First-principles data

[HSE06] InGaAlSb3 [P1], P1 order (remark: doubtful: it includes the strain energy of another functional's geometry): energy of formation = 0.01 eV per atom
[MS0] rhombohedral Al7As3P2Sb2 [R3m] (remark: doubtful: it includes the strain energy of another functional's geometry): energy of formation = -0.53 eV per atom
[TM] orthorhombic CdNZr3 [Cmcm] (remark: doubtful: it includes the strain energy of another functional's geometry): energy of formation = -0.89 eV per atom
[MACE-MPA-0 (machine-learned potential)] orthorhombic ordered Ta0.625Nb0.375N [Amm2]: energy of formation = -1.10 eV per atom